Formula; Space group; Case; Theory; Remark; Result
a-In-Ga-O (cation ratio In:Ga = 1:5); -; "Ga atom (bonded to 4 O; 2.98 Å from the defect) at interstitial H (charge -1; as a hydroxyl; nearest metals Ga at 2.4 Å, Ga at 2.5 Å, In at 2.6 Å, Ga at 3.0 Å and Ga at 3.1 Å)"; r2SCAN; "not checked against measurements; a learned potential made the glass; metals trap two of the electrons, and in HSE06 such forms are almost never as stable as charge +1; without the cell's charged background, about 0.2 eV higher per unit of positive charge; with the core hole its sign may differ"; "initial-state contribution to the Ga 1s binding energy shift from the average over Ga atoms in the defect-free film 0.20 eV; Ga 1s binding energy shift in the initial-state approximation, relative to the same atom without the defect -0.04 eV"
reaction Rh(acac)(cod)* → Rh(cod)* + acac* on Rh(211) precovered with 7.9 O per nm²; -; 1.78 nm² cell, acac: acetylacetonate, cod: 1,5-cyclooctadiene; optB88-vdW//rev-vdW-DF2; "the same calculation in rev-vdW-DF2 missed its lab check on clean surfaces' barriers; the clean surface was searched harder than the layer; only an estimate, as no saddle converged; it binds differently on the clean surface"; ΔE_TS relative to the clean surface (gas-phase reference for both) 1.73 eV
the gas-phase protolysis WO(CH3O)2F2 + CH3OH → WO(CH3O)3F + HF; -; -; transition-state theory with Eckart tunneling on r2SCAN-D4//ωB97X-D3(BJ); "the same calculation in ωB97M-V missed its lab check on rates; overstated, as the saddle lies below the reactants"; "log10(k_∞/cm³ molecule⁻¹ s⁻¹) at 100 °C -13.8; log10(k_∞/cm³ molecule⁻¹ s⁻¹) at 200 °C -13.6; log10(k_∞/cm³ molecule⁻¹ s⁻¹) at 300 °C -13.8; log10(k_∞/cm³ molecule⁻¹ s⁻¹) at 400 °C -13.9"
m-HfO₂(001), bare and reconstructed, then with O replaced by 2 Cl at 5.7 per nm²; -; recoil ejection of HfCl4 from the surface, outward kick normal to the surface on all of HfCl₄ including shared ligands, 1 Hf-O and 2 Cl-Hf bonds to the surface, Hf 1.98 Å below the highest atom, A = 1.06 nm², T = 0 K; r2SCAN+rVV10 on r2SCAN geometries; not checked against measurements; energy to remove a neutral HfCl₄ fragment to infinity without any relaxation 4.81 eV
amorphous Ga-Zn oxide (Ga:Zn = 5:1); -; "O atom (bonded to 3 Ga; to 4 Ga without the defect; 2.88 Å from the defect) at an O vacancy with one H 3.9 Å away (charge -1; as H on metal; the missing O was bonded to 2 Ga and 2 Zn; the metals nearest to the vacant site are Ga at 1.4 Å, Ga at 1.7 Å, Ga at 2.1 Å, Ga at 3.0 Å and Ga at 3.6 Å)"; r2SCAN; "not checked against measurements; a learned potential made the glass; metals trap two of the electrons; without the cell's charged background, about 0.2 eV higher per unit of positive charge; with the core hole its sign may differ"; "initial-state contribution to the O 1s binding energy shift from the average over O atoms in the defect-free film -0.29 eV; O 1s binding energy shift in the initial-state approximation, relative to the same atom without the defect -0.11 eV"
Sn_3 adsorbed on pristine β-Si₃N₄(0001); -; most stable structure located, not reacted with the substrate; PBEsol; "the same calculation in r2SCAN+rVV10 missed its lab check; the program warned about an electronic state; a cluster changed between flat and heaped in this method; the surface is metastable, as it has a lower form"; E_b = (E_slab + n E_atom − E_cluster/slab)/n 4.52 eV
pristine molybdenum (110) substrate; -; "surface Mo atom (bonded to 10 Mo, and to 2 C and O of the adsorbate; 0.2 Å above the adsorbate-free surface's top heavy atom) beside the adsorbed product of the step CCTBA → CO* + C11H10Co2O5* (CCTBA dissociates at its Co-C bond), surface coverage 0.89 nm⁻²"; PBEsol ΔSCF on r2SCAN+rVV10 geometries; "its lab check passed, but had no case like this; the product may have lower forms"; "Mo 3d5/2 binding energy (referenced to the Fermi level, calibrated to one measured line) 227.90 eV; Mo 3d5/2 CLS relative to the substrate component 0.01 eV"
Pca2₁ ZrO₂ with 6.25% La on cation sites, compensated by vacancies on 1.56% of O sites; -; epitaxially strained to the (001) plane of the polar phase at -1% biaxial strain, in its own lowest-energy orientation, single Zr₃₀La₂O₆₃ SQS; PBEsol; not checked against measurements; "minimum pseudocubic lattice parameter 5.025 angstrom; intermediate pseudo-cubic cell parameter 5.152 angstrom; largest pseudocubic lattice parameter 5.231 angstrom"
the reaction ZrBr4(g) + 4/3 Si3H8(g) → ZrSi2(s) + 2 SiBr2(g) + 16/3 H2(g); -; -; rev-vdW-DF2; this method missed its lab check, putting depositions too far uphill; "reaction energy (electronic) 2.45 eV; ΔG at 200 °C with each gas at 1 bar -0.45 eV; ΔG at 300 °C with each gas at 1 bar -0.99 eV; ΔG at 400 °C with each gas at 1 bar -1.53 eV"
breakdown of Al(C₂H₅)₂Cl already adsorbed on Al/Ru-terminated RuAl(110) into Al(C₂H₅)Cl* and C₂H₅*; -; -; optB88-vdW//rev-vdW-DF2; the same calculation in rev-vdW-DF2 missed its lab check; "forward activation barrier from the adsorbed reactant 0.18 eV; transition-state level on the energy profile, with the gas-phase reactant as zero -2.11 eV"
zircon-type hafnium(IV) silicate; -; La-on-Hf substitution next to a vacancy on the O sublattice, charge +2, spin 1/2, about C1 symmetry, nucleus: Si with 4 O at 1.60 to 1.65 Å, 1.65 Å from the atom with the most spin; r2SCAN on HSE06 geometries; the defect's images may have set the spin's place; ∫(ρ↑ − ρ↓) dV over the atom's Voronoi cell -0.010 electrons
monolayer of MoS2, then modified (added Cl: 2.9 per nm²); -; recoil ejection of MoCl3 from the surface, kick along the outward normal to the group MoCl3 as a whole, which has 2 Mo-S bonds to the surface and whose Mo lies 2.06 Å below the highest atom, 1.40 nm² cell at 0 K; r2SCAN molecular dynamics; "not checked against measurements; the threshold for a recoil of one of its atoms alone could be quite different"; recoil ejection threshold for Mo leaving as MoCl₃S 1.51 eV
Al₂SiO₅-covered GaN(0001); -; "added Si atom (bonded to 3 N at 1.70 to 1.71 Å; 1.4 Å into the GaN from the interface at the Ga face (0001) of GaN) at a Ga dangling bond (backed by three N) with Si in place of the Ga (charge +2; 1.4 Å into the GaN from the interface at the Ga face (0001) of GaN) in a stack"; HSE06 ΔSCF; "atoms' shifts narrowly missed their lab check; one small model of the interface; the frozen core made Si's shifts 12% too large in test molecules; includes this model's interface dipole"; Si 2p XPS peak shift toward higher binding energy from the average position inside the amorphous Al₂SiO₅ before the defect is introduced 1.30 eV
Ge (germanium); -; Bi on a lattice site next to In on a lattice site, defect charge 0, lattice constants taken from experiment; r2SCAN; "such values missed their lab check; one k-point can split like atoms by about 0.3 eV"; "initial-state Ge 2p core-level binding-energy shift relative to the perfect crystal, averaged over 3 atoms 3.1 Å from the defect center -0.43 eV; initial-state Ge 2p core-level binding-energy shift relative to the perfect crystal, averaged over 3 atoms 3.4 Å from the defect center 0.12 eV; initial-state Ge 2p core-level binding-energy shift relative to the perfect crystal, averaged over 5 atoms 4.3 Å from the defect center 0.06 eV; initial-state Ge 2p core-level binding-energy shift relative to the perfect crystal, averaged over 3 atoms 5.0 Å from the defect center -0.09 eV"
Ni(111) with 1.2 Br per nm² on its terrace; -; etch step *NiBr + *Br → NiBr2(g) (the Ni is an adatom, and takes Br from the terrace), 0.83 nm² cell; rev-vdW-DF2//r2SCAN+rVV10; "not checked against measurements; a higher saddle may lie on the way; the open-shell product is less sure"; overall activation barrier including product desorption (maximum energy increase from any state to a subsequent one) 3.36 eV
Co replacing Al at the coincidence heterointerface of RuAl(110) and the N-terminated (111) face of TiN; -; substitution at the most open Al site, coverage one solute per 1.64 nm², 13 and 21 surface cells matched, relative rotation 11.3°, TiN strained 1.7% and -1.2%; r2SCAN; "not checked against measurements; an idealized interface, with no sites tried inside the TiN"; E_seg vs. substitutional solute in bulk RuAl (E_seg < 0: segregation favored) 0.08 eV
tetragonal rutile tin(IV) oxide; -; Ag-on-Sn substitution, charge 0, spin 1/2, about C2h symmetry, nucleus: O with 1 Ag at 2.03 Å and 2 Sn at 2.07 to 2.09 Å, 2.03 Å from the atom with the most spin, mean of 2 alike; HSE06; -; "smallest-magnitude principal value of the ¹⁷O hyperfine tensor -7.94 MHz; ¹⁷O A-tensor eigenvalue of intermediate magnitude -8.28 MHz; oxygen-17 hyperfine interaction tensor eigenvalue farthest from zero -28.1 MHz; A_iso^core(¹⁷O) 5.10 MHz"
amorphous SiO₂ with 4.1 OH groups/nm²; -; "Si atom (in a molecule with no bond to the surface; bonded to 2 C and 2 Cl) of intact adsorbed SiMe2Cl2, surface coverage 0.69 nm⁻²"; r2SCAN+rVV10; "one small patch, and a learned potential made the glass; the surface is metastable, as it has a lower form"; "Si–C bond length 1.84 angstrom; minimum bond distance r_min(Si–Cl) 2.07 angstrom; longest Si-Cl bond distance 2.09 angstrom; height above the topmost non-hydrogen atom of the adsorbate-free surface 0.1 angstrom"
polar orthorhombic (Pca21) Hf0.5Zr0.5O2 with Ba on 3.12% of the cation sites and compensating vacancies on 1.56% of the O sites; -; (111) film at -1% biaxial strain, one quasi-random Zr16Hf15BaO63 cell; r2SCAN+rVV10; -; mean biaxial stress (tension positive) -4.0 GPa
Si–Ge bond cleavage in SiH(GeH₃)(OH)-GeH₃ (a cluster model of SiGe) by HF together with H₃O⁺ in aqueous solution; -; associative mechanism, 3 additional explicit waters, preformed etchant complex at 1 mol/L; ωB97M-V/SMD//B3LYP-D4; "this method missed its lab check; ωB97M-V's barriers for Ge and SiGe are far above those from measured etch rates"; "gas-phase electronic contribution to ΔG‡ at 25 °C 132.6 kJ/mol; implicit-solvent correction to the activation free energy at 25 °C -111.2 kJ/mol; ΔZPVE term in ΔG‡ (25 °C) 13.8 kJ/mol; thermal enthalpy part of the Gibbs energy barrier at 25 °C 0.0 kJ/mol; entropic contribution (−TΔS‡) to the Gibbs free energy of activation at 25 °C 55.3 kJ/mol"
CO adsorbed on bare RuO2(110); -; coverage 0.85 per nm², intact; RPBE; "the same calculation in r2SCAN+rVV10 missed its lab check; the slab's magnetism is unchecked"; adsorption energy (negative if bound) -1.24 eV
GaP (F-43m) with C on 1.56% of the P sites (3.9×10²⁰ cm⁻³); -; periodic array of neutral dopants, at the undoped r2SCAN lattice, no spin-orbit coupling; LAK on r2SCAN geometries; not checked against measurements; "E_c(L) − E_CBM in the undoped host 0.229 eV; L-valley energy shift with respect to the CB edge due to doping -0.028 eV; E_c(Γ) − E_CBM in the undoped host 0.660 eV; doping-induced change in the conduction valley offset E_Γ − E_c -0.055 eV"
TaC (tantalum(IV) carbide); Fm3̄m; Fe-on-Ta substitution, chemical potentials bounded by the elemental phases or spontaneous vacancy formation, competing compounds not considered; RPBE on r2SCAN geometries; not checked against measurements; "dissolution energy of Fe from bulk Fe (Ta-rich) 1.92 eV; dissolution energy of Fe from bulk Fe (C-rich) 1.51 eV"
GeCl₄ adsorbed on H-terminated Si(111), with one H on each top Si atom; -; undissociated, 0.87 molecules/nm²; r2SCAN+rVV10; -; "shortest nonbonded Cl···H distance between adsorbate Cl and surface H 3.12 angstrom; largest Δd(Ge-Cl) on adsorption 0.003 angstrom"
W substituting for Al at the Σ5 (310)[001] symmetric tilt grain boundary in θ-CuAl2; -; 1.1 solutes per nm² of boundary; r2SCAN; may include another fault beside the boundary; "shortest W-Al contact 2.61 angstrom; shortest W-Cu contact 2.72 angstrom; additional expansion perpendicular to the boundary plane vs. the clean boundary 0.02 angstrom"
[CaBr(H₂O)₆]+ in aqueous media; -; capped octahedral, spin multiplicity 1; B3LYP-D4/C-PCM with no outer waters; -; "internuclear distance of the Ca–Br bond 3.067 angstrom; shortest bond distance between calcium and an aqua ligand 2.402 angstrom; longest Ca–O(H2O) bond 2.426 angstrom"
a-In-Zn-O (cation ratio In:Zn = 5:1); -; "H atom (neighbours In at 1.82 Å (which has 4 O), In at 1.94 Å (3 O); nearest O at 2.54 and 2.71 Å) at an O vacancy holding two H (charge 0; as two H on metals; the missing O was bonded to 3 In; nearest metals In at 1.8 Å, In at 2.3 Å, In at 2.4 Å, In at 3.1 Å and In at 3.3 Å)"; r2SCAN; "such values missed their lab check, which had only other elements; a learned potential made the glass"; "²H quadrupolar coupling constant (C_Q) 0.069 MHz; η (EFG) 0.15"
the reaction CHCC* → CHC* + C* on Hf/N-terminated HfN(100); -; -; harmonic transition-state theory on rev-vdW-DF2; "this method missed its lab check on barriers; the barrier may be too low, as DFT didn't follow the whole path; a much lower path may exist"; "200 °C forward rate constant, log10(k/s⁻¹) -8.0; 300 °C forward rate constant, log10(k/s⁻¹) -4.4; 400 °C forward rate constant, log10(k/s⁻¹) -1.8; common logarithm of the rate constant of the back reaction in s⁻¹ per site, at 300 °C and unit coverages 4.8"
4H-carborundum; P6₃mc; B-on-C substitution next to a vacancy on the Si sublattice, hexagonal C site plus cubic (k) Si site, M(q = -2) = 1 μ_B, M(q = -3) = 0 μ_B; HISS + one-dimensional multiphonon theory with HSE06 coupling; "the same atoms are lower as another defect; such values missed their lab check badly, and real capture can be far faster"; σ_n (direct multiphonon, 300 K, q = -2) 4.2e-20 cm²
a-In-Zn-O (cation ratio In:Zn = 1:3); -; "Zn atom (bonded to 4 O; to 5 O without the defect; 2.01 Å from the defect) at an O vacancy with one H 2.4 Å away (charge -1; as H on metal; the missing O was bonded to 1 In and 3 Zn; the metals nearest to the vacant site are In at 1.7 Å, Zn at 1.8 Å, Zn at 2.0 Å, Zn at 2.3 Å and In at 3.3 Å)"; HSE06 on r2SCAN geometries; "such values missed their lab check; a learned potential made the glass; it may ionize in a larger cell; metals trap two of the electrons, and in HSE06 such forms are almost never as stable as charge +1"; ⁶⁷Zn quadrupole coupling C_Q (eQV_zz/h) -19.0 MHz
vapor-phase exchange reaction of MoBr₄ with SiH₃N(CH₃)₂ yielding Mo(N(CH₃)₂)Br₃ and SiH₃Br; -; -; ωB97X-D3(BJ); -; "entropy of reaction at 298 K and 1 bar 5.7 J/(mol K); ΔZPE_rxn -0.8 kJ/mol"
a-Ga-Zn-O (cation ratio Ga:Zn = 2:1); -; "Ga atom (bonded to 4 O; 3.38 Å from the defect) at an O vacancy (charge 0; the missing O was bonded to 2 Ga and 1 Zn; nearest metals Zn at 1.5 Å, Ga at 1.6 Å, Ga at 1.8 Å, Ga at 3.1 Å and Ga at 3.3 Å)"; r2SCAN; "not checked against measurements; a learned potential made the glass; with the core hole its sign may differ"; "initial-state contribution to the Ga 1s binding energy shift from the average over Ga atoms in the defect-free film -0.37 eV; Ga 1s binding energy shift in the initial-state approximation, relative to the same atom without the defect -0.08 eV"